Computed values

- MoVS₃Te (space group #156): LDA largest on-site spin moment 0.001 μ_B
- cubic SrSnO3 (space group Pm-3m): HSE06@PBE theoretical electronic band gap 3.2 eV; vs lab value: SrSnO3 (orthorhombic perovskite, Pnma): band gap 4.27 eV (indirect)
- Al₃Ga₃WO₁₂ (space group #146): PBEsol lattice constant a 8.750 Å, c-axis lattice parameter 8.181 Å, crystallographic density Dx 6.115 g cm⁻³, average nearest-neighbor distance ⟨dNN⟩ 1.888 Å, min. Al–1NN distance 1.850 Å, distance from Al to its farthest first-shell neighbor 2.022 Å
- PdZnPb₂O₆ (space group #146): SevenNet-0 (machine-learned potential) minimum optical phonon frequency ω_min at the Γ point (imaginary modes negative) 56.81 cm^-1
- RuMo₂Si₆ (space group #164), pressure: 3 GPa: r2SCAN lattice constant a 3.635 Å, c-axis lattice parameter 11.84 Å, crystallographic density Dx 5.657 g cm⁻³, average nearest-neighbor distance ⟨dNN⟩ 2.446 Å, min. Ru–1NN distance 2.418 Å, distance from Ru to its farthest first-shell neighbor 2.432 Å
- YDy3Ni4Sb4 (space group P-43m), at 12 GPa: MACE-MPA-0 (machine-learned potential) cell volume per atom 19 Å^3/atom
- ordered SnS₁.₅Se₀.₅ (space group #156), pressure: 1.5 GPa: r2SCAN+D3(BJ) lattice constant a 3.597 Å, c-axis lattice parameter 12.05 Å, crystallographic density Dx 5.072 g cm⁻³, average nearest-neighbor distance ⟨dNN⟩ 2.629 Å, ⟨d⟩ from the Sn site to its 6 NNs 2.638 Å
- TaNb₂WO₈ (space group #2), -2% strain applied along the [010] axis: vdW-DF2 theoretical electronic band gap 0.0 eV
- Sr₂HfTiO₆ (space group #38), (001) biaxial strain, ε = +3%: r2SCAN energy difference ΔE with respect to the unstrained lattice 23.05 meV atom⁻¹, half-trace of the in-plane stress tensor (compression negative) 8.963 GPa
- caesium hexafluorobismuthate (CsBiF₆) (space group #148), strained +3.6% in shear between [11̄00] and [0001]: PET-MAD-S 1.6 (machine-learned potential) energy difference ΔE with respect to the unstrained lattice 0.125 meV atom⁻¹, shear component of the stress tensor 0.088 GPa
- SnGe₁₁ (space group #156): r2SCAN cell volume per atom 24 Å^3/atom
- Li₄Au₂PbSn (space group #160): revPBE average DOS within approximately ±0.2 eV of the Fermi level 0.264 states/eV per atom